First-principles data

r2SCANh gives Ba8O24SnZn15 (Fmm2) a calculated E_g of 1.7 eV.
r2SCAN predicts that BiMoO4 (Cmcm) has a compression modulus of 136 GPa.
r2SCAN gives the (1-11) facet of N8Zr7 (P-1) a work function of 2.5 eV.
r2SCAN predicts that AlCoMn2 (F-43m) (face: (1 0 0)) has an E_surf of the energetically most favourable (100) termination of 1.65 J m-2 and a WF of the (100) termination with the lowest surface energy of 3.99 eV.